crystal	symmetry	method	formation enthalpy [eV atom⁻¹]
Ca2Pd2Li	Immm, #71	r2SCAN meta-GGA	-0.60